{"compound": "Br1 Cl2 P1 Y2", "space_group": "Pmmm", "method": "GGA-PBEsol", "lattice constant a [Å]": 5.387, "cell length b [Å]": 5.474, "cell length c [Å]": 5.474, "density ρ [g/cc]": 3.699, "average nearest-neighbor distance ⟨d_NN⟩ [Å]": 2.708}
{"compound": "Nb2 O10 Ta1 V1", "space_group": "P-4", "method": "MACE-MPA-0 (machine-learned potential)", "remark": "doubtful", "volume [Å³/atom]": 14.7}
{"compound": "Al1 Ga1 In1 P3", "space_group": "P3m1", "method": "r²SCAN", "remark": "without LO-TO splitting", "maximum zone-center phonon frequency (no LO-TO splitting) [cm^-1]": 439}
{"compound": "CdZnTe2", "space_group": "P3m1", "system": "+3% biaxial strain in the (0001) plane", "method": "GGA-PBEsol", "minimum optical phonon frequency ω_min at the Γ point (imaginary modes negative) [cm^-1]": 33.71}
{"compound": "As2 Mg2 Sr1", "space_group": "P-3m1", "method": "HSE06", "calculated electronic band gap [eV]": 1.96}
{"compound": "Ag1 Al6 Cu5", "space_group": "Pmmm", "method": "r²SCAN", "N(E) within ~0.4 eV of E_F [states/eV per atom]": 0.253}
{"compound": "Ca3 Fe1 Ge6 Mn2", "space_group": "Immm", "method": "GGA-PBE", "maximum local spin moment [μ_B]": 2.650}
{"compound": "Al5 As1 P4", "space_group": "I-4", "system": "uniaxial strain ε = +1.2% along [001]", "method": "GGA-PBEsol", "strain energy E_s [meV/atom]": 0.754, "longitudinal stress in uniaxial tension (+) or compression (−) [GPa]": 0.995}